## ScTiAu4 (P4/mmm, #123)
DFT-r2SCAN results
absolute value of the nuclear quadrupole coupling constant of titanium: 3.62 MHz
highest nuclear quadrupole resonance frequency of titanium: 0.776 MHz

## MgNi4Ga8 (I4/mmm)
DFT-r2SCAN results
absolute value of the nuclear quadrupole coupling constant of nickel: 9.88 MHz
highest nuclear quadrupole resonance frequency of nickel: 4.96 MHz

## HfNiAs (P-6m2)
DFT-r2SCAN results
absolute value of the nuclear quadrupole coupling constant of nickel: 8.95 MHz
highest nuclear quadrupole resonance frequency of nickel: 4.47 MHz
electric field gradient V_zz at As: -0.94 ×10²¹ V/m²
As quadrupolar asymmetry parameter η_Q: 0.00
absolute value of the nuclear quadrupole coupling constant of arsenic: 7.09 MHz
highest nuclear quadrupole resonance frequency of arsenic: 3.55 MHz

## KSr2OsO5 (Immm, #71)
DFT-r2SCAN results
absolute value of the nuclear quadrupole coupling constant of strontium: 34.2 MHz
highest nuclear quadrupole resonance frequency of strontium: 5.58 MHz

## RuPd (P4/nmm, #129)
DFT-r2SCAN results
absolute value of the nuclear quadrupole coupling constant of palladium: 35.9 MHz
highest nuclear quadrupole resonance frequency of palladium: 10.8 MHz

## BaSrNbWO6 (F-43m, #216)
r2SCAN+U results
absolute value of the nuclear quadrupole coupling constant of strontium: 0.151 MHz
highest nuclear quadrupole resonance frequency of strontium: 0.025 MHz
electric field gradient V_zz at Nb: -0.34 ×10²¹ V/m²
Nb quadrupolar asymmetry parameter η_Q: 0.00
absolute value of the nuclear quadrupole coupling constant of niobium: 2.62 MHz
highest nuclear quadrupole resonance frequency of niobium: 0.437 MHz

## LaInBr4 (R-3m)
r2SCAN+rVV10 results
absolute value of the nuclear quadrupole coupling constant of indium: 32.6 MHz
highest nuclear quadrupole resonance frequency of indium: 5.44 MHz

## Tl3IBrF (P21/m, #11)
r2SCAN+rVV10 results
absolute value of the nuclear quadrupole coupling constant of bromine: 16.1 MHz
highest nuclear quadrupole resonance frequency of bromine: 9.07 MHz
electric field gradient V_zz at F: 1.66 ×10²¹ V/m²
F quadrupolar asymmetry parameter η_Q: 0.42

## La4NBrCl4 (C2/m)
r2SCAN+rVV10 results
absolute value of the nuclear quadrupole coupling constant of bromine: 85.4 MHz
highest nuclear quadrupole resonance frequency of bromine: 45.8 MHz

## C12H13ClO (Cc, #9)
r2SCAN+rVV10 results
absolute value of the nuclear quadrupole coupling constant of chlorine: 68.8 MHz
highest nuclear quadrupole resonance frequency of chlorine: 34.5 MHz

## LiH4IO6·H2O (P-1)
r2SCAN+rVV10 results
absolute value of the nuclear quadrupole coupling constant of iodine: 370 MHz
highest nuclear quadrupole resonance frequency of iodine: 111 MHz

## Ti2Co3Zn (P4/mmm, #123)
DFT-r2SCAN results
absolute value of the nuclear quadrupole coupling constant of zinc: 6.90 MHz
highest nuclear quadrupole resonance frequency of zinc: 2.07 MHz

## CsCrP2O7 (P21/c, #14)
r2SCAN+U results
absolute value of the nuclear quadrupole coupling constant of chromium: 2.47 MHz
highest nuclear quadrupole resonance frequency of chromium: 1.25 MHz

## NiCu2Zn5 (I4/mmm, #139)
DFT-r2SCAN results
absolute value of the nuclear quadrupole coupling constant of copper: 9.54 MHz
highest nuclear quadrupole resonance frequency of copper: 4.77 MHz

## Cs9ScO4 (I4/mcm)
r2SCAN+rVV10 results
absolute value of the nuclear quadrupole coupling constant of oxygen: 1.59 MHz
highest nuclear quadrupole resonance frequency of oxygen: 0.468 MHz

## BaPt2GaGe (I4mm, #107)
DFT-r2SCAN results
absolute value of the nuclear quadrupole coupling constant of gallium: 20.6 MHz
highest nuclear quadrupole resonance frequency of gallium: 10.3 MHz
electric field gradient V_zz at Ge: 4.67 ×10²¹ V/m²
Ge quadrupolar asymmetry parameter η_Q: 0.00
absolute value of the nuclear quadrupole coupling constant of germanium: 22.1 MHz
highest nuclear quadrupole resonance frequency of germanium: 3.69 MHz

## BaMgGaSn2 (I-4m2, #119)
DFT-r2SCAN results
absolute value of the nuclear quadrupole coupling constant of magnesium: 3.17 MHz
highest nuclear quadrupole resonance frequency of magnesium: 0.950 MHz
electric field gradient V_zz at Ga: -0.30 ×10²¹ V/m²
Ga quadrupolar asymmetry parameter η_Q: 0.00
absolute value of the nuclear quadrupole coupling constant of gallium: 1.22 MHz
highest nuclear quadrupole resonance frequency of gallium: 0.611 MHz

## Sr2HfO4 (Pbam)
DFT-r2SCAN results
absolute value of the nuclear quadrupole coupling constant of hafnium: 2565 MHz
highest nuclear quadrupole resonance frequency of hafnium: 498 MHz

## WFeCo (Imma, #74)
DFT-r2SCAN results
absolute value of the nuclear quadrupole coupling constant of cobalt: 47.9 MHz
highest nuclear quadrupole resonance frequency of cobalt: 10.2 MHz

## Sr2Ag4Zn3In (P-4m2, #115)
DFT-r2SCAN results
absolute value of the nuclear quadrupole coupling constant of indium: 172 MHz
highest nuclear quadrupole resonance frequency of indium: 28.7 MHz

## LiCe2HO3 (Immm, #71)
DFT-r2SCAN results
absolute value of the nuclear quadrupole coupling constant of hydrogen: 0.018 MHz
highest nuclear quadrupole resonance frequency of hydrogen: 0.014 MHz

## CsLiThSe3 (Cmcm, #63)
r2SCAN+rVV10 results
absolute value of the nuclear quadrupole coupling constant of lithium: 0.049 MHz
highest nuclear quadrupole resonance frequency of lithium: 0.028 MHz
electric field gradient V_zz at Th: -13.0 ×10²¹ V/m²
Th quadrupolar asymmetry parameter η_Q: 0.91
absolute value of the nuclear quadrupole coupling constant of thorium: 975 MHz
highest nuclear quadrupole resonance frequency of thorium: 262 MHz

## Na2LiCuF6 (P21/c, #14)
DFT-r2SCAN results
absolute value of the nuclear quadrupole coupling constant of lithium: 0.019 MHz
highest nuclear quadrupole resonance frequency of lithium: 0.010 MHz
electric field gradient V_zz at Cu: -0.182 ×10²¹ V/m²
Cu quadrupolar asymmetry parameter η_Q: 0.47
absolute value of the nuclear quadrupole coupling constant of copper: 0.970 MHz
highest nuclear quadrupole resonance frequency of copper: 0.503 MHz

## W6MoCr (P4/mmm, #123)
DFT-r2SCAN results
absolute value of the nuclear quadrupole coupling constant of chromium: 0.738 MHz
highest nuclear quadrupole resonance frequency of chromium: 0.369 MHz